Computed values

- In5HfMg4 (space group P4/mmm): r²SCAN permittivity at 633 nm (ε1) -19, permittivity at 633 nm (ε2) 25
- SnIn3La8 (space group Pmmn): r²SCAN magnetisation 0.13 T, spin polarisation at Fermi level 42 %
- C18H14ClN3 (space group P-1): HSE calculated band gap 2.86 eV
- Ni14MnNb (space group P4/mmm): r²SCAN mean Bader charge (Nb) 1.25 e, mean Bader charge (Mn) 0.74 e, mean Bader charge (Ni) -0.14 e
- Pt2Rh8Mn (space group C2/m): r²SCAN states at the Fermi level per eV per atom of its element (Mn 3d) 0.64, states at the Fermi level per eV per atom of its element (Rh 4d) 1.33, states at the Fermi level per eV per atom of its element (Pt 5d) 0.94
- In2SrAs2 (space group P2/m): r2SCAN+rVV10 distance to the next valence band 0.08 eV
- UIn2Cl4F2 (space group C2/m): r2SCAN+rVV10 formation energy -2.14 eV per atom
- Cu3WSe4 (space group P-43m): r²SCAN sizes of spin moments (with spin-orbit coupling, W) 0.46 μB, net spin moment (with spin-orbit coupling) 0.92 μB per formula unit
- SmTeI (space group Pmmn): r2SCAN+rVV10 (remark: 4f levels left out) energy above hull 25 meV/atom, density 5.65 g/cm³, formation energy with spin-orbit coupling -1.639 eV/atom
- C11H24BrNO2 (space group P-1): r2SCAN+rVV10 hole mass (at 9° from [110]) 34 m_e
- TiTaFe2 (space group P4/mmm): r²SCAN states at the Fermi level 0.53 per eV per atom
- USmO4 (space group R-3m): HSE (remark: 4f levels left out) calculated band gap 2.74 eV
- CrMnIrGa (space group F-43m): r²SCAN sizes of spin moments (with spin-orbit coupling, Cr) 2.86 μB, sizes of spin moments (with spin-orbit coupling, Mn) 3.69 μB, sizes of spin moments (with spin-orbit coupling, Ir) 0.25 μB, net spin moment (with spin-orbit coupling) 1.02 μB per formula unit
- Ir3RuCa2Si4 (space group P-4m2): r²SCAN states at the Fermi level 0.41 per eV per atom
- Cu2Rh3La (space group P6/mmm): r²SCAN permittivity at 633 nm (ε1) -11, permittivity at 633 nm (ε2) 26
- Au4YCa3 (space group Im-3m): r²SCAN formation energy -0.84 eV per atom
- La2ZnIn2 (space group C2/m): r²SCAN states at the Fermi level per eV per atom of its element (La 5d) 0.76, states at the Fermi level per eV per atom of its element (La 4f) 0.063, states at the Fermi level per eV per atom of its element (Zn 3d) 0.009, states at the Fermi level per eV per atom of its element (In 5s) 0.016, states at the Fermi level per eV per atom of its element (In 5p) 0.31
- ScNi2Ge2 (space group P4/nmm): r²SCAN electrons per atom (filled shells, Ge 4p) 3.2, band centre from the Fermi level (filled shells, Ge 4p) -3.87 eV
- Zn6Sc5La (space group Immm): r²SCAN mean Bader charge (La) 1.02 e, mean Bader charge (Sc) 1.43 e, mean Bader charge (Zn) -1.36 e
- BiDyK2S4 (space group P2/m): r2SCAN+rVV10 (remark: 4f levels left out) energy above hull 1 meV/atom, density 4.60 g/cm³, formation energy with spin-orbit coupling -1.541 eV/atom
- CaLa5Zn6 (space group Cmmm): r²SCAN formation energy -0.32 eV per atom
- AlPd8Se2 (space group C2/m): r²SCAN interband ε2 (0.5 eV) 63, interband ε2 (0.75 eV) 43, interband ε2 (1 eV) 38, interband ε2 (1.25 eV) 35, interband ε2 (1.5 eV) 26, interband ε2 (2 eV) 18
- AgCu6 (space group I4/mmm): r²SCAN mean Bader basin volume (Cu) 11.8 Å³, mean Bader basin volume (Ag) 15.6 Å³
- La3AsS6 (space group Cmc21): r2SCAN+rVV10 field gradient Vzz (As) -12.2 ×10²¹ V/m², field gradient's asymmetry (As) 0.33, quadrupole coupling size (As) 91.4 MHz, highest NQR line (As) 46.5 MHz
- strontium hydrogen selenite (Sr(HSeO3)2) (space group P-1): r2SCAN+rVV10 shifted to the HSE06 gap refractive index at 589 nm (at 14° from c) 1.70, refractive index at 589 nm (at 42° from a) 1.81, refractive index at 589 nm (at 30° from b) 1.85
- Zr7N8 (space group P-1): r²SCAN unscreened plasma energy of free electrons 4.50 eV, least unscreened plasma energy over polarisations 3.67 eV, lowest plasmon 2.36 eV, width of clear window above plasmon 0.00 eV, plasmonic quality −ε1/ε2 at 633 nm 1.2, sunlight absorbed by an opaque piece 43 %
- CaRhCu (space group Imma): r²SCAN mean Bader basin volume (Ca) 12.9 Å³, mean Bader basin volume (Rh) 22.0 Å³, mean Bader basin volume (Cu) 16.0 Å³
- lutetium tungstate (Lu2W3O12) (space group C2/c): r²SCAN electron effective mass 3.50 electron masses
- Ta2ScSr3O9 (space group P-3m1): r²SCAN unscreened plasma energy of free electrons 3.01 eV, least unscreened plasma energy over polarisations 2.93 eV, lowest plasmon 1.42 eV, width of clear window above plasmon 3.59 eV, sunlight absorbed by an opaque piece 70 %, daylight through a 10 nm film 94 %
- ZnCaSb2 (space group I4/mmm): r2SCAN+rVV10 volume 25.3 Å³ per atom
- Sr2LaAg (space group P4mm): r²SCAN mean Bader charge (Sr) 0.70 e, mean Bader charge (La) 0.27 e, mean Bader charge (Ag) -1.67 e
- Ta2La2CaN6 (space group I4/mmm): r²SCAN energy above hull 14 meV/atom, cohesive energy 6.50 eV/atom, density 7.79 g/cm³, formation energy with spin-orbit coupling -1.538 eV/atom